DFT results

Within DFT-r2SCAN, Na3Eu(CO3)3 (space group Ama2) is found to have an rms vibrational amplitude of sodium along a single axis at T = 298 K of 0.125 Å, an rms vibrational amplitude of europium along a single axis at T = 298 K of 0.078 Å, an rms vibrational amplitude of carbon along a single axis at T = 298 K of 0.097 Å and an rms vibrational amplitude of oxygen along a single axis at T = 298 K of 0.121 Å.
Within r2SCAN+rVV10, CrP2Se6 (space group R3) is found to have an rms vibrational amplitude of chromium along a single axis at T = 298 K of 0.106 Å, an rms vibrational amplitude of phosphorus along a single axis at T = 298 K of 0.105 Å and an rms vibrational amplitude of selenium along a single axis at T = 298 K of 0.121 Å.
CuCd2GaS4 (space group Cm) was studied in DFT-r2SCAN, where its rms vibrational amplitude of copper along a single axis at T = 298 K equals 0.145 Å, its rms vibrational amplitude of cadmium along a single axis at T = 298 K equals 0.131 Å, its rms vibrational amplitude of gallium along a single axis at T = 298 K equals 0.103 Å and its rms vibrational amplitude of sulfur along a single axis at T = 298 K equals 0.109 Å.
Be2Sn2As3P (space group C2) was studied in DFT-r2SCAN, where its rms vibrational amplitude of beryllium along a single axis at T = 298 K equals 0.095 Å, its rms vibrational amplitude of tin along a single axis at T = 298 K equals 0.084 Å, its rms vibrational amplitude of arsenic along a single axis at T = 298 K equals 0.082 Å and its rms vibrational amplitude of phosphorus along a single axis at T = 298 K equals 0.082 Å.
double perovskite LiNd2IrO6 was studied in DFT-r2SCAN, where its rms vibrational amplitude of lithium along a single axis at T = 298 K equals 0.119 Å, its rms vibrational amplitude of neodymium along a single axis at T = 298 K equals 0.075 Å, its rms vibrational amplitude of iridium along a single axis at T = 298 K equals 0.059 Å and its rms vibrational amplitude of oxygen along a single axis at T = 298 K equals 0.083 Å.
Within DFT-r2SCAN, Hg2Ge2AsP3 (space group C2) is found to have an rms vibrational amplitude of mercury along a single axis at T = 298 K of 0.138 Å, an rms vibrational amplitude of germanium along a single axis at T = 298 K of 0.089 Å, an rms vibrational amplitude of arsenic along a single axis at T = 298 K of 0.098 Å and an rms vibrational amplitude of phosphorus along a single axis at T = 298 K of 0.096 Å.
MgV4O10 (space group Amm2) was studied in r2SCAN+U, where its rms vibrational amplitude of magnesium along a single axis at T = 298 K equals 0.100 Å, its rms vibrational amplitude of vanadium along a single axis at T = 298 K equals 0.087 Å and its rms vibrational amplitude of oxygen along a single axis at T = 298 K equals 0.118 Å.
Within DFT-r2SCAN, δ-tantalum oxynitride is found to have an rms vibrational amplitude of tantalum along a single axis at T = 298 K of 0.058 Å, an rms vibrational amplitude of oxygen along a single axis at T = 298 K of 0.086 Å and an rms vibrational amplitude of nitrogen along a single axis at T = 298 K of 0.075 Å.